{"compound": "restructured a-Si3N4 with NH2 and NH", "system": "one impact of a neutral 35 eV Ar atom, along the normal, aimed 0.1 Å from the highest Si atom, closest distance of the line 0.60 Å to H 0.7 Å above the top and 0.66 Å to N at the top, with the slab at 0 K, depths taken from the host's highest atom, positive beneath, negative above", "method": "r2SCAN molecular dynamics", "remark": "one trajectory, not a mean; a learned potential made the glass", "distance from the projectile to its nearest atom (at 30.4 fs) [Å]": 2.22, "distance from the projectile to its nearest atom (at 40.7 fs) [Å]": 1.95, "distance from the projectile to its nearest atom (at 63.2 fs) [Å]": 2.31, "distance from the projectile to its nearest atom (at 101.8 fs) [Å]": 2.39, "distance from the projectile to its nearest atom (at 171.1 fs) [Å]": 2.62, "distance from the projectile to its nearest atom (at 200.7 fs) [Å]": 3.18}
{"compound": "clean m-HfO2(-111)", "system": "one impact of a neutral 25 eV Br atom, incidence ⊥ surface, O 0.80 Å off the incident axis at depth 1.2 Å, Hf 1.59 Å off it at depth 1.2 Å, slab T = 0 K, depth from the top host atom (+ below, − above)", "method": "r2SCAN molecular dynamics", "remark": "one trajectory, not a mean", "distance from the projectile to its nearest atom (at 46.7 fs) [Å]": 1.80, "distance from the projectile to its nearest atom (at 58.6 fs) [Å]": 2.19, "distance from the projectile to its nearest atom (at 123.7 fs) [Å]": 2.18, "distance from the projectile to its nearest atom (at 192.7 fs) [Å]": 2.36, "distance from the projectile to its nearest atom (at 279.2 fs) [Å]": 3.07, "distance from the projectile to its nearest atom (at 362.5 fs) [Å]": 3.00}